We ran r2SCAN+rVV10 and r2SCAN on MgHg2S3 (space group Cmc21) and found that its C11 is 81.6 GPa, its C12 is 52.4 GPa, its C13 is 45.6 GPa, its C22 is 82.1 GPa, its C23 is 46.9 GPa and its C33 is 96.0 GPa.

We ran r²SCAN on CdZn3S4 (space group P-43m) and found that its C11 is 96.8 GPa, its C12 is 61.8 GPa and its C44 is 40.4 GPa.

We ran r²SCAN on LiBa4CuO4(CO3)2 (space group I-42m) and found that its C11 is 148 GPa, its C12 is 37.4 GPa, its C13 is 49.8 GPa, its C33 is 123 GPa, its C44 is 29.4 GPa and its C66 is 37.5 GPa.

When Zn4MnTe5 (space group I-4) is calculated with r2SCAN+rVV10 and PBEsol+U, the C11 is 73.6 GPa, the C12 is 35.6 GPa, the C13 is 41.1 GPa, the C33 is 68.8 GPa, the C44 is 28.9 GPa and the C66 is 23.6 GPa.

When KBi(SO4)Cl2 (space group P212121) is calculated with r²SCAN, the C44 is 12.0 GPa, the C55 is 12.4 GPa and the C66 is 9.8 GPa.

When La3InS6 (space group Cmc21) is calculated with r2SCAN+rVV10 and r2SCAN, the C44 is 21.7 GPa, the C55 is 19.2 GPa and the C66 is 20.1 GPa.

When MgHg2Te3 (space group Cmc21) is calculated with r2SCAN+rVV10 and r2SCAN, the C11 is 57.5 GPa, the C12 is 35.3 GPa, the C13 is 28.0 GPa, the C22 is 58.0 GPa, the C23 is 28.6 GPa and the C33 is 71.6 GPa.

We ran r2SCAN+rVV10 and r2SCAN on Zr2Se3S3 (space group Pm) and found that its C46 is 1.6 GPa.

When Ba4Mn3O7(BO3) (space group Amm2) is calculated with r2SCAN+U and HSE06, the C11 is 228 GPa, the C12 is 77.7 GPa, the C13 is 88.3 GPa, the C22 is 165 GPa, the C23 is 74.9 GPa and the C33 is 200 GPa.

We ran r2SCAN+rVV10 and r2SCAN on W2SeS3 (space group Pm) and found that its C44 is 14.6 GPa, its C55 is 15.0 GPa, its C66 is 93.1 GPa, its C15 is 3.8 GPa, its C25 is -3.6 GPa and its C35 is 0.1 GPa.

We ran r²SCAN on Sb5O6(PO4) (space group P212121) and found that its C11 is 129 GPa, its C12 is 12.0 GPa, its C13 is 25.1 GPa, its C22 is 53.9 GPa, its C23 is 11.5 GPa and its C33 is 62.8 GPa.

We ran r²SCAN on Cu3POSe3 (space group Cm) and found that its C46 is -8.8 GPa.

We ran r²SCAN on Ta2Co2GaSb (space group I-42d) and found that its C11 is 340 GPa, its C12 is 114 GPa, its C13 is 113 GPa, its C33 is 337 GPa, its C44 is 97.1 GPa and its C66 is 98.8 GPa.

We ran r²SCAN on CdSiAsP (space group Cc) and found that its C44 is 52.4 GPa, its C55 is 52.6 GPa, its C66 is 31.1 GPa, its C15 is -1.2 GPa, its C25 is 1.2 GPa and its C35 is -1.2 GPa.

We ran r²SCAN on Zn2GeO4 (space group P4122) and found that its C11 is 318 GPa, its C12 is 104 GPa, its C13 is 153 GPa, its C33 is 238 GPa, its C44 is 105 GPa and its C66 is 50.5 GPa.

We ran r2SCAN+rVV10 and r2SCAN on HfP2Se6 (space group R3) and found that its C11 is 58.3 GPa, its C12 is 17.9 GPa, its C13 is 2.0 GPa, its C33 is 26.4 GPa, its C44 is 7.8 GPa and its C14 is -0.4 GPa.